Simulation summary

## second intermediate in Si–O bond cleavage of Si(OSiH3)F2-OSiH3 (SiO2 cluster model) by H3PO4 in water, 4 further explicit waters, etchant at 1 mol/L, associative path; at this point: adduct
ωB97M-V/SMD//B3LYP-D4 results
Si-O WBO (bond to leaving group): 0.42
partial charge on the central Si from IAO population analysis: 1.98 e
partial charge on the leaving oxygen from intrinsic atomic orbital analysis: -0.85 e